Simulation summary

1. the reaction SiHCl3* → SiCl3* + H* on Si-terminated CoSi2(111) precovered with 0.7 iPr-dad per nm², 1.49 nm² cell, iPr-dad: 1,4-diisopropyl-1,4-diazabutadiene: RPBE//rev-vdW-DF2 (remark: DFT didn't follow the whole path; the clean surface's cell may differ in width) ΔEa,app (covered − clean), with gas-phase reference states -0.01 eV